DFT results

Task: estimate the HSE06+D3(BJ) result for TlIn3H4Se4 (space group P1).
Answer: calculated lowest direct band-gap energy E_dir 1.916 eV and hole conductivity effective mass (directional harmonic mean) 1.499 m_e

Task: estimate the HSE06 result for Zn6S5Se (space group P3m1).
Answer: calculated lowest direct band-gap energy E_dir 2.779 eV

Q: What does r2SCAN0 give for MgSnSe2 (space group R-3m)?
A: The calculated lowest direct band-gap energy E_dir is 1.667 eV.

Q: What does HSE06 give for Al6BGaN8 (space group P-4m2) (biaxially strained by +2% in the (001) plane, cell otherwise fixed)?
A: The calculated lowest direct band-gap energy E_dir is 4.332 eV.